Simulation summary

| formula | symmetry | case | experimental value | method | remark | result |
|---|---|---|---|---|---|---|
| In2Ca2LiNaF12 | P3 | - | - | HSE06 | - | ρ 4.576 g/cm³; average distance from each atom to its closest neighbor 2.215 Å; length of lattice vector a 5.822 Å; unit-cell edge length c 7.018 Å; average nearest-neighbor distance around Na (CN = 6) 2.283 Å; average nearest-neighbor distance around Li (CN = 6) 2.192 Å |
| ZrYAs (100) surface | P4/nmm | 6.1 Å thick film | - | MS0 | doubtful: it includes the strain energy of another functional's geometry | γ_surf 1.4 J/m² |
| epsilon-FeSi | - | substitutional Sn impurity at the Fe site, 12.5% Sn-doped | - | LDA | doubtful: the moment doesn't fit the electron count, so bands are partly filled on this k-mesh | total magnetic moment per cell 1.803 Bohr magnetons; maximum atom-resolved spin moment 0.409 Bohr magnetons |
| Ga3N2P | Cmc21 | - | - | r2SCAN+D4 | - | calculated E_gap 2.4 eV |
| A15 AuTi3 | - | - | - | optB86b-vdW | - | near-Fermi-level density of states (DOS, window half-width ≈ 0.4 eV) 1.128 states/eV per atom |
| CdSb2 (0001) surface | P-3m1 | 21.9 Å thick film | - | vdW-DF3-opt1 | doubtful: it includes the strain energy of another functional's geometry | γ_surf 0.9 J/m² |
| Sn2In3RhSc3 | P-62m | - | - | PET-OMAD-S (machine-learned potential) | - | formation enthalpy -0.6 eV atom⁻¹ |
| In10Sn4Bi | I4/m | neutral In vacancy (10-fold site), 30-atom cell | - | HSEsol | doubtful | near-Fermi-level density of states (DOS, window half-width ≈ 0.4 eV) 0.332 states/eV per atom |
| Mo3WN2 | P-4m2 | neutral interstitial N, 24 atoms per supercell | - | r2SCAN | - | near-Fermi-level density of states (DOS, window half-width ≈ 0.4 eV) 0.508 states/eV per atom |
| V5Cr | P63/mmc | (10-10) surface, 12.8 Å film | - | r2SCAN | - | γ_surf 2.8 J/m² |
| Mg5Se4Te | I-4m2 | - | - | PET-MAD-S 1.6 (machine-learned potential) | - | lowest q = 0 optical phonon frequency ν_opt (minus sign if imaginary) 49.07 cm^-1 |
| RuTaLiSi | F-43m | - | - | PBEsol+DMFT | - | largest long-lived d-shell local moment in the paramagnetic state 0.017 Bohr magnetons; largest equal-time local magnetic moment of any d shell 1.454 Bohr magnetons |
| Al3Cr2 (001) surface | P4132 | 12.9 Å thick film | - | r2SCAN+rVV10 | doubtful | work function 4.2 eV |
| rhombohedral Ni7La2 | - | - | Ni7La2 (P63/mmc): formation enthalpy -216 kJ/mol, or -0.249 eV/atom | PBEsol | - | formation enthalpy -0.3 eV atom⁻¹ |
| GaInAg2Te4 (100) surface | I-42m | 9.4 Å thick film | - | r2SCAN+D3(BJ)-ATM | - | E_vac − E_VBM 4.9 eV |
| Al4P2AsSb | P3m1 | - | - | BEEF-vdW | doubtful | conduction-band effective mass 0.23 m0 |
| Sc2Ni6Si | - | (100) film, about 8 Å thick (on the ordered crystal's own axes), with Co for the outermost Ni | - | vdW-DF-cx | - | magnetic moment per atom 0.2 μ_B/atom |
| GaKPo2 (100) surface | I4/mcm | 8.7 Å thick film | - | HSE06 | - | γ_surf 0.2 J/m² |
| Ti4Zr3HfAs4 | Amm2 | - | - | PET-OMAD-S (machine-learned potential) | - | average volume per atom 17 Å3/atom |
| HfPdSb | Pnma | Bi substituting for Sb, 1 in 8 | - | r2SCAN | - | energy of substitution 1.1 eV |
| Ta2Si (100) surface | Pnma | 10.1 Å thick film | - | r2SCAN | - | work function 3.8 eV |
| Co2CuFeLa4Ge8 | Cm | - | - | PBEsol | - | average volume per atom 19 Å3/atom |
| CuK4RbO2Se | P4/mmm | neutral vacancy on the Rb sublattice, 36 atoms per supercell | - | PBEsol | - | total magnetic moment per cell 0.999 Bohr magnetons; maximum atom-resolved spin moment 0.121 Bohr magnetons |
| CoSc2Mg (110) surface | P4/mmm | 6.6 Å thick film | - | r2SCAN | - | spin polarization ratio near the Fermi energy -12.72 %; maximum atom-resolved spin moment 1.210 Bohr magnetons |
| CaBaAs2 (11-20) surface | P-6m2 | 14.2 Å thick film | - | r2SCAN+D4 | doubtful | work function 2.7 eV |
| In3Ti2Hf3 (11-20) surface | P63/mcm | 8.2 Å thick film | - | r2SCAN | - | near-Fermi-level density of states (DOS, window half-width ≈ 0.2 eV) 1.368 states/eV per atom |
| MoSi2C3 | P63mc | neutral Si-on-Mo antisite, 48-atom cell, from the pure elements | - | optB88-vdW | doubtful: it includes the strain energy of another functional's geometry | formation energy E_f -0.5 eV |
| HfZr3N2 | Cmmm | neutral H interstitial, 24-atom cell, from the pure elements | - | HSE06 | doubtful: it includes the strain energy of another functional's geometry | formation energy E_f -0.6 eV |
| SnNi4Y2Ge3 | P-4m2 | neutral interstitial Ge, 30-atom cell, chemical potentials of the pure elements | - | r2SCAN+rVV10 | - | formation energy E_f 2.4 eV |
| CuNb2C MAX phase (11-20) surface | - | 6.2 Å thick film | - | HSE06 | - | calculated E_gap 0.0 eV |
| Hg3Cd4Te7 | P1 | neutral Cd on the Hg site (site 3 of 3), 28 atoms per supercell | - | HSEsol | - | calculated largest eigenvalue gap in the neighborhood of the Fermi level 0.773 eV; calculated ε(lowest unoccupied) − ε(highest occupied) 0.773 eV |
| Ga5CuTi4 (110) surface | P4/m | 17.5 Å thick film | - | r2SCAN | - | calculated E_gap 0.0 eV |